Calculated properties

We ran r2SCAN+SOC on the hexagonal BiNaK₂ (101̄0) surface (#194) (film thickness 9.8 Å) (remark: doubtful: it includes the strain energy of another functional's geometry) and found that its specific surface energy is 0.43 J/m^2.
We ran AM05 on orthorhombic Ti₂CaO₄ (#63) and found that its electronic density of states near the Fermi level (within about 0.4 eV) is 0.423 states/eV per atom.